orthorhombic GdO(NO3) in Aem2, #39 was studied in r²SCAN+rVV10, where its volumetric mass density equals 5.31 g/cc, its energy relative to competing phases equals -5 meV per atom and its cohesive energy E_c equals 5.24 eV/atom.

The (011) surface of orthorhombic BaCl2 in Pnma was studied in DFT (r2SCAN), where its specific surface energy equals 0.29 J/m^2.